First-principles data

Calculations on orthorhombic BaSnF4 in Cmcm with r2SCAN yield an atomic volume of 20.8 A^3/atom. Calculations on Y5SnSe5 in C2/m with r2SCAN+rVV10 yield a volume-normalised absorption cross-section of a small spherical particle in water over 400–700 nm of 11 μm²/μm³ and a volume-normalised absorption cross-section of a small spherical particle in water over 700–1350 nm of 6.9 μm²/μm³. Calculations on orthorhombic RhPd4Pt3 in Pmm2 with r2SCAN yield a rhodium electric field gradient (V_zz) of 1.22 ×10²¹ V/m² and an EFG asymmetry (Rh) of 0.67. With r2SCAN+U shifted to the HSE06 gap, we obtain for trigonal CsLiUCl6 in P312 a refractive index n (λ → ∞) of 1.62, a high-frequency dielectric constant ε_∞ of 2.64, a refractive index at a wavelength of 589 nm of 1.65, a Δn(λ → ∞) of 0.008, a Δn(589 nm) of 0.010 and an Abbe number V_d of 35.